DFT results

Ta2C (P-3m1), dissolved Mg, rich limits set by the pure elements or spontaneous vacancies, ignoring other compounds
functional: PBEsol on r2SCAN geometries
remark: the same calculation in r2SCAN missed its lab check
equilibrium activation energy for diffusion by the Ta vacancy mechanism, relative to its most stable site (Ta-rich limit): 8.58 eV
equilibrium Ea for Ta-vacancy-assisted diffusion from the ground-state site, C-rich: 7.58 eV

tantalum nitride Ta2N (P-31m, #162), dissolved Na, chemical potentials bounded by the elemental phases or spontaneous vacancy formation, competing compounds not considered
functional: RPBE on r2SCAN geometries
remark: the same calculation in r2SCAN missed its lab check
equilibrium activation energy for diffusion by the Ta vacancy mechanism, relative to its most stable site (Ta-rich limit): 5.82 eV
equilibrium Ea for Ta-vacancy-assisted diffusion from the ground-state site, N-rich: 4.64 eV